r2SCAN meta-GGA predicts that Ba8In2Ga (C2/m) has a plasma frequency of 1.22 eV, a rms Fermi velocity of 2.21 ×10⁵ m/s, a resistivity times mean free path of 79.4 ×10⁻¹⁶ Ω m², a lowest plasma frequency of 1.12 eV, a highest plasma frequency of 1.37 eV and a resistivity times mean free path along best axis of 69.3 ×10⁻¹⁶ Ω m².